First-principles data

SrPb2SnTeSe3 (space group Pmmm) by r²SCAN+rVV10 → bulk modulus 49 GPa
YbCrSb (space group No. 129) by r²SCAN+rVV10 → formation energy -0.7 eV/atom
orthorhombic gadolinium scandate by r2SCAN meta-GGA → shear modulus 89 GPa, Young's modulus 228 GPa
Mo$_{3}$CrC$_{3}$ (space group No. 31) by r2SCAN meta-GGA (remark: the magnetic order is undecided) → largest atomic moment 0.29 μB, magnetisation 0.00 T, size of the spin polarisation at Fermi level 0.00 %, lead of parallel spins over the best other order 0.0 meV per magnetic atom
Sc$_{3}$Fe$_{2}$RuGa$_{9}$(111) (space group No. 123) by r2SCAN meta-GGA → surface energy 1.5 J/m2
cubic Laves phase YCo$_{2}$ (space group No. 227) by r2SCAN meta-GGA → largest atomic moment 1.47 μB, magnetisation 0.50 T, size of the spin polarisation at Fermi level 75 %, lead of parallel spins over the best other order 35 meV per magnetic atom; vs expt.: YCo2 (amorphous): saturation moment per atom = 1.07 μB (approximate, moment per Co atom)
Sn$_{2}$Sb$_{3}$ (space group No. 166) by r²SCAN+rVV10 → density 6.99 g/cm³, cohesive energy 3.04 eV/atom, states at Fermi level 0.479 per eV per atom
B$_{3}$NO$_{6}$ (space group No. 1) by HSE06 hybrid DFT → computed least direct gap 2.43 eV
β-calcium nitride(0001) by r2SCAN meta-GGA → work function 2.6 eV
Cd$_{2}$BeO$_{3}$ (space group No. 29) by r2SCAN meta-GGA → volume 11 Å³/atom
Mn$_{2}$CrTeS$_{2}$ (space group No. 72) by r2SCAN meta-GGA → density 4.32 g/cm³, cohesive energy 3.82 eV/atom
ScFeAl (space group Imma) by r2SCAN meta-GGA → bulk modulus 100 GPa
BiPo$_{2}$O$_{5}$F (space group No. 156) by HSE06 hybrid DFT → computed band gap 3.0 eV
Li$_{2}$YSc$_{6}$ZrV$_{2}$N$_{11}$ (space group No. 6) by r2SCAN meta-GGA → net magnetic moment 0.1 μB/atom
Ti2Co3CuAl2 (space group Pn-3m), (210) surface by r2SCAN meta-GGA → surface energy 2.6 J/m2
Co$_{2}$Ni$_{3}$In (space group No. 160) by r2SCAN meta-GGA → largest atomic moment 1.99 μB, magnetisation 0.81 T, size of the spin polarisation at Fermi level 58 %, lead of parallel spins over the best other order 27 meV per magnetic atom